r²SCAN+rVV10 predicts that the reaction O-InEt2* + H2O → O-InEt(OH)* + C2H6 (co-reactant's ligand exchange; following O-H* + InEt3 → O-InEt2* + C2H6; the grafted In is bonded to one O and one OH of the surface) on OH-terminated α-cristobalite SiO2(101) with 4.9 OH nm⁻² as single silanols (1.63 nm² cell) (remark: not checked against measurements) has an energy of the separated products relative to the separated reactants of -0.40 eV, an energy of the separated products relative to the separated reactants for the best site identified of -0.95 eV, a relative energy of the adsorbed product state before desorption (separated reactants = 0) of -0.73 eV and an energy required to desorb the gaseous product of 0.33 eV.
transition-state theory on r²SCAN+rVV10 gives a single Co adatom on one layer of pseudomorphic Pd on Cu(111) (remark: not checked against measurements; a lower site may have been missed; the adatom is metastable, as it's lower once it enters or rearranges the surface; the adatom is partly embedded, or the surface buckles under it; the added element's arrangement is assumed) a single-path hopping rate in the most favorable direction at 25 °C of 1.6e+09 s⁻¹, a single-path hopping rate in the most favorable direction at 100 °C of 6.9e+09 s⁻¹, a single-path hopping rate in the most favorable direction at 250 °C of 3.6e+10 s⁻¹ and a single-path hopping rate in the most favorable direction at 400 °C of 9e+10 s⁻¹.